crystal, symmetry, case, functional, remark, theoretical band gap [eV], experiment
SnGe2SiO8, Pm, -1.5% uniaxial strain along [010], PBE+D3, -, 1.72, -
HfO6SnSr2, #87, -, LDA+U, -, 3.66, -
MgZn3S2Se2, P3m1, -1.5% uniaxial strain along [0001], hybrid DFT (HSE06), -, 2.64, -
RbSnClI2, P4/mmm, at 4 GPa, TASK, -, 0.00, -
AgBr4Sb, #10, at 1 GPa, hybrid DFT (HSE06), -, 1.84, -
BP, P-6m2, started as WC type, AM05, -, 0.00, "BP (phase not stated): band gap 2.1 eV (indirect, approximate)"
Pb2Hg2S3Se, P3m1, on the lattice of Pb2Cd2S3Se, HSE06@PBE, "doubtful: the step to a band edge, which was taken from another method's bands, may not hold here", 1.06, -
BiO6Pb2Sc, #44, -, DFT-PBE, -, 1.53, -
Co6LaSn4Y, #191, -, BLYP, -, 0.00, -
InScO3, P63/mmc, -, DFT-PBE, -, 2.45, -
B2LiNaO4, #82, at 1.5 GPa, HSE06@PBE, -, 8.65, -
Al2AsGa2P3, #6, -, GW (G0W0@PBE), -, 1.93, -